Mg4Pd2Ag3(10-10) surface (P-3m1, #164) (slab thickness = 3.9 Å) was studied in r2SCAN meta-GGA, where its average nearest-neighbour interatomic distance equals 2.591 Å, its z_max − z_min of the slab's atomic positions equals 3.213 Å and its minimum interatomic distance equals 2.496 Å.

The (100) surface of Ca3Ir2B (C2/c) (9.0 Å film) was studied in r2SCAN meta-GGA, where its average nearest-neighbour interatomic distance equals 2.286 Å, its z_max − z_min of the slab's atomic positions equals 7.695 Å and its minimum interatomic distance equals 1.893 Å.

β-NaFeO2-type ZnGeN2(010) surface (slab thickness = 6.4 Å) was studied in DFT (PBEsol), where its average nearest-neighbour interatomic distance equals 1.854 Å, its z_max − z_min of the slab's atomic positions equals 5.197 Å and its minimum interatomic distance equals 1.780 Å.

Within HSE06 hybrid DFT, the (101) surface of RaZnPF (P4/nmm) (7.6 Å film) is found to have an average nearest-neighbour interatomic distance of 2.543 Å, a z_max − z_min of the slab's atomic positions of 6.572 Å and a minimum interatomic distance of 2.358 Å.

Within r2SCAN meta-GGA, ScRhAu2(100) surface (I4/mmm, #139) (slab thickness = 5.8 Å) is found to have an average nearest-neighbour interatomic distance of 2.749 Å, a z_max − z_min of the slab's atomic positions of 4.038 Å and a minimum interatomic distance of 2.681 Å.

Within DFT (PBEsol), a film, in (10-10) orientation, of Rb2AgRhCl6 (thickness t ≈ 12 Å (ordered-cell indices), Cs substitution at the outermost Rb sites) is found to have an average nearest-neighbour interatomic distance of 2.574 Å, a thickness between the outermost atoms of 9.782 Å and a distance from a substituent to the closest unsubstituted atom of the slab of 3.366 Å.

Within rVV10, a sheet of TaSnS4 (C2/m) (1 layer) is found to have an average nearest-neighbour interatomic distance of 2.498 Å, a thickness between the outermost atoms of 2.930 Å, a cell parameter a of 3.608 Å and a lattice parameter b of 6.595 Å.

Within r2SCAN meta-GGA, HfNbAu(100) surface (P4/nmm, #129) (slab thickness = 3.4 Å) is found to have an average nearest-neighbour interatomic distance of 2.695 Å, a z_max − z_min of the slab's atomic positions of 1.977 Å and a minimum interatomic distance of 2.662 Å.

Within r2SCAN meta-GGA, the (010) surface of Si2GeN4 (P21/m) (5.9 Å film) is found to have an average nearest-neighbour interatomic distance of 1.683 Å, a z_max − z_min of the slab's atomic positions of 4.911 Å and a minimum interatomic distance of 1.602 Å.

LiTaCoAl(110) surface (F-43m, #216) (slab thickness = 16.6 Å) was studied in r2SCAN meta-GGA, where its average nearest-neighbour interatomic distance equals 2.503 Å, its z_max − z_min of the slab's atomic positions equals 17.32 Å and its minimum interatomic distance equals 2.373 Å.

The (100) surface of PdAgF4 (C2/m) (10.7 Å film) was studied in DFT (PBEsol), where its average nearest-neighbour interatomic distance equals 2.048 Å, its z_max − z_min of the slab's atomic positions equals 9.621 Å and its minimum interatomic distance equals 1.955 Å.

The (100) surface of Ta4CoSi (I422) (6.1 Å film) was studied in r2SCAN meta-GGA, where its average nearest-neighbour interatomic distance equals 2.516 Å, its z_max − z_min of the slab's atomic positions equals 4.588 Å and its minimum interatomic distance equals 2.426 Å.